ordered Hf₀.₅Zr₀.₅O₂ (P1̄), point defect Be_{Hf}, ordered phase of the alloy, optimal growth conditions for incorporation, chemical potentials of -4.85 eV (Be) and -9.21 eV (Hf) relative to their elemental references; r2SCAN with HSE06 band edges (remark: not checked against measurements); formation energy with Fermi level at valence band top (charge +2): 2.52 eV; formation energy with Fermi level at valence band top (charge +1): 3.52 eV; formation energy with Fermi level at valence band top (charge -2): 6.95 eV; formation energy with Fermi level in mid gap: 1.57 eV
hexagonal cobalt (P6₃/mmc), step running along the [1̄21̄0] direction on the (101̄0) facet, vicinal surface: (404̄1), unreconstructed, step height: one layer, terrace width: 15.8 Å, terrace termination: short d12, edge termination: lowest PBEsol energy, min. CN: 8 (Co); DFT-PBEsol (remark: the same calculation in r2SCAN+rVV10 missed its lab check); step formation energy per period: 320 meV; step formation energy per length: 130.5 meV/Å
AbbA CaB-stacked PtSSe/GaS heterobilayer with PtSSe on top, ordered S-Pt-Se from the bottom, stacking order: bottom → top, anions: uppercase, in-plane lattices: strained to match; rev-vdW-DF2 with spin-orbit coupling (remark: not checked against measurements); theoretical band gap: 1.02 eV
a-InZnO (In:Zn = 1:5), H atom (neighbours Zn at 1.69 Å (which has 3 O), Zn at 1.72 Å (3 O); nearest O at 2.87 and 2.95 Å) at an O vacancy holding one H (charge +1; as H on metal; the missing O was bonded to 1 In and 3 Zn; nearest metals Zn at 2.0 Å, Zn at 2.2 Å, In at 2.6 Å, Zn at 2.7 Å and Zn at 3.2 Å); DFT-r2SCAN (remark: such values missed their lab check, which had only other elements; a learned potential made the glass); quadrupole coupling C_Q of ²H: 0.049 MHz; field-gradient asymmetry η: 0.59
CoF₂(110) facet, reaction Co(acac)* + F* + Hacac(g) → Co(acac)2* + HF(g) at a top Co atom (originally bonded to 5 F), 1.25 nm² surface cell; HSE06-D3(BJ)//r2SCAN+rVV10 (remark: not checked against measurements; crowded by its periodic images); reaction energy of the ligand's uptake: 0.58 eV
gallium phosphide, point defect Zr_{Ga}, spin-polarized, total moment 0 μB at charge state +1 and 1 μB at charge state 0; DFT-r2SCAN (remark: from an extrapolated curve; such barriers missed their lab check, and real ones can be far lower); classical capture barrier from the configuration-coordinate curves (electron capture at charge +1): 1.24 eV
gaseous Si(O)H, name: hydridooxosilicon; binary-encounter-Bethe (BEB) theory on G0W0 levels//ωB97X-D3(BJ) (remark: not checked against measurements); electron-impact ionization rate coefficient (Maxwellian electrons, kT = 2 eV): 1.3e-16 m³/s; electron-impact ionization rate coefficient (Maxwellian electrons, kT = 3 eV): 1.1e-15 m³/s; electron-impact ionization rate coefficient (Maxwellian electrons, kT = 5 eV): 7.3e-15 m³/s; electron-impact ionization rate coefficient (Maxwellian electrons, kT = 10 eV): 3.8e-14 m³/s
HfO2 (Pca21), W on Hf's site, charge -1, spin 3/2, about C1 symmetry, nucleus: O with 2 Hf at 2.09 to 2.11 Å and 1 W at 2.13 Å, 2.13 Å from the atom with the most spin; r2SCAN on HSE06 geometries (remark: the electron may be partly the host's own); quadrupole coupling eQVzz/h of ¹⁷O: 2.08 MHz; net spin on the atom (in its Voronoi cell): 0.093 electrons
bare (111)-oriented aluminum surface, surface Al atom (bonded to 6 Al, and to N of the adsorbate; 0.6 Å above the adsorbate-free surface's top heavy atom; one of 2 alike) beside intact adsorbed Sn(NMe2)4, adsorbate coverage of 0.91 per nm²; r2SCAN+rVV10 (remark: partly dissociated, with a bond stretched by over 18%; at best metastable, as a reacted form is lower); shortest bond length Al-Al: 2.83 Å; longest bond length Al-Al: 2.93 Å; bond length Al-N (to the adsorbate): 1.94 Å
C substituting for Si at the coincidence interface of Si-terminated CoSi2(111) with bcc Ta(110), one solute atom per 1.22 nm², matched at 5:8 surface cells, rotated by 24.7°, Ta strained by 0.5% and -1.5%; DFT-r2SCAN (remark: this method missed its lab check; an idealized interface, with no sites tried inside the Ta; the conductor would break within itself first); Rice-Wang change in the work of separation per solute atom (negative if embrittling) (solute on the CoSi2 fracture surface): 1.01 eV; change in the work of separation per area (solute on the CoSi2 fracture surface): 0.13 J/m²
gallium nitride, B_{Ga}-P_{N} complex, charge +1, spin 1/2, about Cs symmetry, nucleus: Ga with 3 N at 1.92 to 1.93 Å and 1 P at 2.25 Å, 2.25 Å from the atom with the most spin, mean of 2 alike; r2SCAN on HSE06 geometries (remark: this charge is never the stable one); quadrupole coupling eQVzz/h of ⁶⁹Ga: 7.36 MHz; net spin on the atom (in its Voronoi cell): 0.008 electrons
Al(CH₃)₃ adsorbed on Rh(211) precovered with hexafluoroacetylacetonate at 1.7 per nm², 1.78 nm² cell, hfac: hexafluoroacetylacetonate; RPBE//rev-vdW-DF2 (remark: the same calculation in rev-vdW-DF2 missed its lab check on clean surfaces; the layer rearranges into a higher form than its reference, and a lower one may exist; an adsorbed state may be short-lived; it may split as it lands; the layer has a lower arrangement that the search missed; the search may have missed a lower arrangement of the layer); adsorption energy (negative if bound): 0.49 eV
hydroxylated rutile SnO₂(110), 4.7 OH_t and 4.7 OH_b per nm², surface O atom (bonded to 2 Sn, and to Ga of the adsorbate; 0.7 Å below the adsorbate-free surface's top heavy atom; one of 2 alike) beside the adsorbed product of the step O-H* + O-GaMe2* → (O)2GaMe* + CH4 (earlier: GaMe3 binds at O-H and loses Me as CH4), adsorbate coverage of 0.78 per nm²; r2SCAN on r2SCAN+rVV10 geometries (remark: the product may have lower forms); Bader charge of O (ground state): -1.27 e; Bader charge of O (with the core hole, counting its charge): -0.79 e; range of the initial-state O 1s shifts over the like atoms (highest less lowest): 0.05 eV
alpha-alumina (R3̄c), Hf_{Al}-V_{Al} complex, charge 0, spin 1, about C1 symmetry, nucleus: O with 4 Al at 1.85 to 2.08 Å, 2.29 Å from the atom with the most spin; DFT-HSE06; principal ¹⁷O hyperfine value (smallest in size): -4.99 MHz; principal ¹⁷O hyperfine value (middle in size): -5.10 MHz; principal ¹⁷O hyperfine value (largest in size): -41.2 MHz; core-polarization part of the isotropic ¹⁷O hyperfine coupling: 9.83 MHz
H-passivated 4H-SiC(0001̄), one H on each outermost C, after 4.1 HCl per nm² have been taken up, 0.98 nm² surface cell; r2SCAN+rVV10 (remark: a rebuilt layer, which a real surface needn't reach; on the hexagonally stacked one of this polytype's two terraces); mean Bader charge before the modification (surface C bonded to 1 H of the added atoms): -2.54 e; mean Bader charge after the modification (surface C bonded to 1 H of the added atoms): -1.82 e; mean length of the intact back bonds to Si before the modification (surface C bonded to 1 H of the added atoms): 1.879 Å; mean length of the intact back bonds to Si after the modification (surface C bonded to 1 H of the added atoms): 1.867 Å
clean Si(111) 2×2, adatom/rest-atom reconstructed, surface Si atom (bonded to 3 Si, and to C of the adsorbate; 0.3 Å above the adsorbate-free surface's top heavy atom) beside reacted AlMe2Cl (split into CH3AlCl (on Si) and CH3 (on Si)), adsorbate coverage of 0.65 per nm²; r2SCAN+rVV10 (remark: the real surface's full reconstruction is left out; other products may be lower); shortest bond length Si-Si: 2.42 Å; longest bond length Si-Si: 2.48 Å; bond length Si-C (to the adsorbate): 1.88 Å
lone C adatom on an octahedrally coordinated (1T) ZrS₂ monolayer; r2SCAN+rVV10 (remark: this method missed its lab check on barriers; the adatom is metastable, as it's lower once it enters or rearranges the surface; it may sink or react before it hops; a lower route may have been missed); hopping diffusion barrier in the easiest direction: 1.387 eV
layer of (100)-oriented o-Hf₀.₅Zr₀.₅O₂ with an amorphous Al₂O₃ underlayer, Zr atom (bonded to 6 O at 2.06 to 2.22 Å; 2.2 Å from the defect's centre; 1.4 Å into the orthorhombic Hf0.5Zr0.5O2 from the interface) at an O vacancy (charge 0; at the interface) in a stack; HSE06 ΔSCF (remark: atoms' shifts narrowly missed their lab check; one small model of the interface; the alloy is an ordered stand-in); core-level Zr 3d binding-energy shift (relative to the same atom without the defect): -1.22 eV
c-BN, Cu replacing B, charge 0, spin 1, about C2v symmetry, nucleus: B with 4 N at 1.54 to 1.57 Å, 2.59 Å from the atom with the most spin, mean of 2 alike; DFT-HSE06; quadrupole coupling eQVzz/h of ¹¹B: -0.19 MHz; net spin on the atom (in its Voronoi cell): 0.000 electrons; net s spin on the atom (in its PAW sphere): -0.002 electrons; net p spin on the atom (in its PAW sphere): -0.005 electrons
baddeleyite (zirconia), F_{O}-Ti_{Zr} complex, charge -1, spin 1, on the O site with 3 Zr at a mean 2.09 Å, about C1 symmetry, nucleus: Ti with 6 O at 2.14 to 2.29 Å and 1 F at 2.20 Å, part of the defect and with the most spin; PBEsol on HSE06 geometries (remark: not checked against measurements); quadrupole coupling eQVzz/h of ⁴⁷Ti: 18.5 MHz
α-tin monoxide (P4/nmm), Y_{Sn}-V_{Sn} complex, charge state -1; DFT-r2SCAN; Bader charge of O (one atom 0.7 Å from the defect's centre): -1.35 e; Bader charge of Sn (one atom 2.2 Å from the defect's centre): 1.35 e; Bader charge of Sn (one atom 2.6 Å from the defect's centre): 1.30 e; Bader charge of O (one atom 2.7 Å from the defect's centre): -1.29 e; Bader charge of O (one atom 3.2 Å from the defect's centre): -1.31 e; Bader charge of O (one atom 3.3 Å from the defect's centre): -1.32 e
the gas-phase abstraction Ti(CH3)Cl3 + OH → Ti(CH2)Cl3 + H2O; r2SCAN-D4//ωB97X-D3(BJ) (remark: the same calculation in ωB97M-V missed its lab check on activation energies); activation enthalpy at 298 K (from separated reactants, doublet path): -22.8 kJ/mol
cubic Y2O3 (Ia-3), Ge on Y's site next to interstitial O, in its lowest form at each charge; DD-r2SCAN (remark: not checked against measurements); relaxation volume (charge +2, Fermi level at the valence band top): -3.6 Å³; relaxation volume (charge +2, Fermi level at the conduction band bottom): 5.8 Å³
monoclinic arsenic telluride, point defect Mn_{As}, 4i Wyckoff site, 6 Te neighbours, mean distance 2.88 Å; DD-RSH-CAM (remark: this charge state isn't settled); distance from the Mn atom to its nearest neighbour, Te (charge -1): 2.86 Å; displacement of the Mn atom from the lattice site (charge -1): 0.11 Å